Calculated properties

* BeSi5C4N2 (space group P-4m2), start: r²SCAN, carriers: electrons: G0W0@r²SCAN, with spin-orbit coupling where it matters, at 300 K density-of-states mass of the electrons by G0W0 0.69 mₑ
* (0001)-oriented PtSnS4 surface (space group R-3m): r²SCAN+rVV10 surface energy 0.15 J/m2
* Na3W2O7 (space group P21/c): r²SCAN+rVV10 least plasma energy over polarisations 0.01 eV, ratio of the second-greatest to the greatest of the three principal plasma energies 0.99, share of sunlight that a flat surface absorbs 59 %, transmittance of daylight through a film 10 nm thick 97 %, plasmonic quality −ε1/ε2 at 633 nm 0.00, reflectance at 633 nm 1 %
* CaDy3WMn3B16 (space group Pm), double counting: fixed, bands: r2scan, kelvin: 600: r²SCAN+DMFT at 600 K with a fixed double counting, paramagnetic, with an assumed rate for phonons (remark: with mostly assumed scattering) resistivity at 600 K by DMFT 269 μΩ cm